Simulation summary

a collision-limit estimate on ωB97M-V//PBE0-D3(BJ) with Lindemann falloff gives the gas-phase reaction cyclo[CH(CH3)CH2CH2CH2CH2CH2] → cyclo[CH2CH2CH2CH2CH2CH] + CH3 (remark: not checked against measurements) a log10 of an upper bound on the rate constant in s⁻¹ (300 °C, in 100 Pa of N2) of -14.6. a collision-limit estimate on CCSD(T)//PBE0-D3(BJ) with Lindemann falloff predicts that the gas-phase reaction Ru(C2H5)Cp(CO)2 → Ru(C2H5)(CO)2 + Cp (remark: not checked against measurements) has a log10 of an upper bound on the rate constant in s⁻¹ (300 °C, in 100 Pa of N2) of -15.6. a collision-limit estimate on CCSD(T)//PBE0-D3(BJ) with Lindemann falloff gives the gas-phase reaction dmbd → CH3C(CH2)C(CH2)CH2 + H (dmbd: 2,3-dimethylbutadiene) (remark: not checked against measurements) a log10 of an upper bound on the rate constant in s⁻¹ (300 °C, in 100 Pa of N2) of -17.0. a collision-limit estimate on CCSD(T)//PBE0-D3(BJ) with Lindemann falloff gives the gas-phase reaction AlI → Al + I (remark: not checked against measurements) a log10 of an upper bound on the rate constant in s⁻¹ (300 °C, in 100 Pa of N2) of -24.9. a collision-limit estimate on ωB97M-V//PBE0-D3(BJ) with Lindemann falloff predicts that the gas-phase reaction Al(C2H5)2(hfac) → Al(C2H5)2 + hfac (hfac: hexafluoroacetylacetonate) (remark: not checked against measurements) has a log10 of an upper bound on the rate constant in s⁻¹ (300 °C, in 100 Pa of N2) of -32.0. a collision-limit estimate on CCSD(T)//PBE0-D3(BJ) with Lindemann falloff predicts that the gas-phase reaction Zn(N(CH3)2)(C2H5) → Zn(N(CH3)2) + C2H5 (remark: not checked against measurements) has a log10 of an upper bound on the rate constant in s⁻¹ (300 °C, in 100 Pa of N2) of -8.7. a collision-limit estimate on ωB97M(2)//PBE0-D3(BJ) with Lindemann falloff gives the gas-phase reaction WO2F → WO2 + F (remark: not checked against measurements) a log10 of an upper bound on the rate constant in s⁻¹ (300 °C, in 100 Pa of N2) of -40.2. a collision-limit estimate on ωB97M-V//PBE0-D3(BJ) with Lindemann falloff predicts that the gas-phase reaction SiI2 → SiI + I (remark: not checked against measurements) has a log10 of an upper bound on the rate constant in s⁻¹ (300 °C, in 100 Pa of N2) of -14.3. a collision-limit estimate on ωB97M-V//PBE0-D3(BJ) with Lindemann falloff predicts that the gas-phase reaction WOCl3 → WCl3 + O (remark: not checked against measurements) has a log10 of an upper bound on the rate constant in s⁻¹ (300 °C, in 100 Pa of N2) of -42.7. a collision-limit estimate on CCSD(T)//PBE0-D3(BJ) with Lindemann falloff predicts that the gas-phase reaction PtF4 → PtF3 + F (remark: not checked against measurements; the program warned about an electronic state; spin-orbit coupling is treated only roughly) has a log10 of an upper bound on the rate constant in s⁻¹ (300 °C, in 100 Pa of N2) of -7.5. a collision-limit estimate on ωB97M-V//PBE0-D3(BJ) with Lindemann falloff gives the gas-phase reaction WOBr → WBr + O (remark: not checked against measurements) a log10 of an upper bound on the rate constant in s⁻¹ (300 °C, in 100 Pa of N2) of -54.2. a collision-limit estimate on CCSD(T)//PBE0-D3(BJ) with Lindemann falloff predicts that the gas-phase reaction CH3CHO → CH3 + HCO (remark: not checked against measurements) has a log10 of an upper bound on the rate constant in s⁻¹ (300 °C, in 100 Pa of N2) of -15.6.